Ga2SeS (Cm) by r2SCAN+D3(BJ) -> a-axis lattice constant 19.04 Å, b lattice parameter 3.668 Å, cell length c 8.210 Å, volumetric mass density 4.501 g/cm^3, mean nearest-neighbour distance 2.369 Å, lattice parameter β (conventional cell) 104.8 degrees
Ru2Al3 (Fmmm) by r2SCAN -> a-axis lattice constant 4.350 Å, b lattice parameter 4.351 Å, cell length c 14.28 Å, volumetric mass density 6.957 g/cm^3, mean nearest-neighbour distance 2.541 Å, average distance d_avg from Al to the 14 nearest atoms 2.776 Å
Pb7 S2 Se3 Te2 (P1̄), Bi replacing Se (site 1 of 2), on 1 of 6 sublattice sites by r2SCAN -> a-axis lattice constant 4.428 Å, b lattice parameter 7.665 Å, cell length c 13.28 Å, mean distance between the dopant and its 6 nearest neighbours 3.190 Å, volume change per atom 1.773 %
N3 Y2 Zr2 (C2/m) by r2SCAN -> a-axis lattice constant 11.47 Å, b lattice parameter 3.400 Å, cell length c 5.755 Å, volumetric mass density 6.163 g/cm^3, mean nearest-neighbour distance 2.287 Å, lattice parameter β (conventional cell) 105.0 degrees
gallium(III) telluride (I4₁md), P replacing Te (2-fold site), on 1 of 18 sublattice sites by HSE06 -> a-axis lattice constant 7.709 Å, cell length c 12.06 Å, mean distance between the dopant and its 2 nearest neighbours 2.364 Å, volume change per atom -0.701 %
Pd1 Ti2 Zn1 (I4/mmm) by r2SCAN -> a-axis lattice constant 3.896 Å, cell length c 8.051 Å, volumetric mass density 7.272 g/cm^3, mean nearest-neighbour distance 2.755 Å, minimum interatomic distance 2.755 Å
Al1 Na1 Se2 (C2/m) by HSE06 -> a-axis lattice constant 6.464 Å, b lattice parameter 13.71 Å, cell length c 6.215 Å, volumetric mass density 2.754 g/cm^3, mean nearest-neighbour distance 2.520 Å, lattice parameter β (conventional cell) 114.4 degrees
Ag3 F1 O4 S1 (P4̄3m), Cd replacing Ag, on 1 of 12 sublattice sites by r2SCAN -> a-axis lattice constant 5.008 Å, mean distance between the dopant and its 6 nearest neighbours 2.324 Å, volume change per atom 0.794 %
Au1 Cu1 Mg4 (I422), Ag replacing Cu, on 1 of 4 sublattice sites by r2SCAN -> a-axis lattice constant 6.504 Å, cell length c 5.441 Å, mean distance between the dopant and its 10 nearest neighbours 2.815 Å, volume change per atom 1.722 %
In1 Ni1 O3 (R3c), Sn replacing Ni, on 1 of 8 sublattice sites by PBEsol -> a-axis lattice constant 5.240 Å, cell length c 13.57 Å, mean distance between the dopant and its 6 nearest neighbours 2.059 Å, volume change per atom 3.636 %
Cs1 Ga1 Hg2 Te4 (I222), Sb replacing Te, on 1 of 16 sublattice sites by r2SCAN -> a-axis lattice constant 7.187 Å, b lattice parameter 9.120 Å, cell length c 9.631 Å, mean distance between the dopant and its 2 nearest neighbours 2.694 Å, volume change per atom -1.727 %
ordered Hg₀.₃₇₅Zn₀.₆₂₅S (Pm), Al replacing Zn (site 4 of 5), on 1 of 10 sublattice sites by r2SCAN -> a-axis lattice constant 6.936 Å, b lattice parameter 3.918 Å, cell length c 12.99 Å, mean distance between the dopant and its 4 nearest neighbours 2.295 Å, volume change per atom 1.199 %
wurtzite zinc selenide (P6₃mc), Sb replacing Se, on 1 of 18 sublattice sites by r2SCAN -> a-axis lattice constant 4.007 Å, cell length c 6.633 Å, mean distance between the dopant and its 4 nearest neighbours 2.573 Å, volume change per atom 1.305 %
ordered Sc₃In₀.₅Ga₀.₅ (P4/mmm), Si replacing Ga, on 1 of 4 sublattice sites by r2SCAN -> a-axis lattice constant 4.456 Å, cell length c 8.826 Å, mean distance between the dopant and its 12 nearest neighbours 3.041 Å, volume change per atom -0.683 %
germanium disulfide (I4̄2d), Ir replacing Ge, dopant: Ir, 6.25% by r2SCAN -> a-axis lattice constant 5.703 Å, cell length c 8.948 Å, mean distance between the dopant and its 4 nearest neighbours 2.234 Å, volume change per atom 0.081 %
Al1 Ge4 La2 Zn3 (P4̄m2), Cd replacing Zn (5-fold site), dopant: Cd, 16.7% by PBEsol -> a-axis lattice constant 4.522 Å, cell length c 9.835 Å, mean distance between the dopant and its 5 nearest neighbours 2.664 Å, volume change per atom 2.363 %